Task: estimate the r²SCAN+rVV10 result for the reaction Si-O + CH3OH → Si-OCH3 + H-O of one molecule with one Si-O bond in methyl-terminated OSG (SiCOH) with Me/Si ≈ 0.67 (Si27C18O45H54 cell) (pre-reaction complex at one representative 1.62 Å Si–O bond, attacked Si coordinated by 3 O and 1 C, leaving O by 2 Si, Si–O–Si angle 150°) (remark: the glass is a bond-switching model).
Answer: QTAIM charge of the attacked Si center 3.15 e, Bader charge of the leaving oxygen -1.64 e, partial charge (Bader) on the molecule's O -1.19 e and partial charge (Bader) on the transferred H 0.62 e

Task: estimate the r²SCAN+rVV10 result for the reaction Si-CH3 + H2 → Si-H + CH4 of one molecule with one Si-CH3 bond in amorphous SiCN:H with a hydrogen content of 39 at.% (simulation cell Si36N22C28H54) (at the transition state for a single 1.86 Å bond selected for its low TS energy, attacked Si coordinated by 3 N and 1 C, leaving C by 3 H and 1 Si at 109°, 112° and 113° to that bond) (remark: the glass is a bond-switching model; other bonds change too).
Answer: QTAIM charge of the attacked Si center 3.01 e, Bader charge of the leaving carbon -0.47 e, Bader charge of the molecule's attacking hydrogen -0.51 e and partial charge (Bader) on the transferred H 0.12 e